| Formula | Symmetry | Case | Functional | Remark | Result |
|---|---|---|---|---|---|
| barium strontium lead fluoride BaSr2PbF8 | R-3m | (10-14) surface | r²SCAN | - | surface energy 0.35 J/m² |
| Ba1 Ca1 O6 Sr1 W1 | Cm | - | HSE06 | - | computed least direct gap 4.56 eV; computed band gap with spin-orbit coupling 4.54 eV; density 6.31 g/cm³; energy above competing phases 13 meV/atom |
| NiRuS4 | P21/c | interstitial O | r²SCAN | - | binding energy of one added O atom -0.28 eV; volume that one added O atom takes up 11.5 Å³; change of the cell's net moment with one O atom added 0.00 μB |
| silver palladium gallium oxide Ag8PdGa7O16 | C2/m | - | HSE06 | - | net moment 0.00 μB per atom |
| sodium calcium bismuth oxide Na3Ca2BiO6 | Fddd | - | HSE06 | - | computed least direct gap 3.34 eV |
| lanthanum silver fluoride LaAg5F8 | I-4m2 | Ge_{La} center | a hydrogen-like model (on r2SCAN's band mass) | a hydrogen-like estimate | defect's donor level, below the conduction-band bottom 0.07 eV; defect's deepest level, from the nearer band edge 0.07 eV |
| intermetallic MnPt3 | I4/mmm | neutral V_{Pt} center | r²SCAN | - | change of the net moment by a vacancy 1.04 μB |
| Sc4HfN4 | R-3m | - | r²SCAN | - | shear modulus 96 GPa; Young's modulus 240 GPa |
| intermetallic CuAl5 | P4/mmm | - | r2SCAN+rVV10 | - | density 3.67 g/cm³; energy above competing phases 45 meV/atom; cohesive energy 3.86 eV/atom; states at Fermi level 0.35 per eV per atom |
| barium zinc oxide BaZn2O3 | Immm | - | an estimate of Ce³⁺'s light (r2SCAN+U ΔSCF and a learned potential's force constants) | - | estimated Stokes shift of Ce³⁺ 0.23 eV; estimated width of each of Ce³⁺'s two emission bands at 300 K 195 meV |
| Cu4 Fe1 Ge2 S7 | C2 | - | r²SCAN | - | energy of the cheapest swap of two unlike atoms 0.20 eV |
| niobium gallium boride Nb4GaB | Cmcm | (1 0 1) surface | r²SCAN | - | work function 4.46 eV |